Computed values

Within HSE06@PBE, ordered Ge0.5Si0.5O2 (No. 4) is found to have a computed band gap Eg of 6.04 eV.